First-principles data

magnesium-doped wurtzite ZnS (50% of cation sites), no applied stress, one SQS realization with cell contents Zn₂₄Mg₂₄S₄₈; r2SCAN (remark: not checked against measurements); thickness coupling coefficient kt²: 2.1 %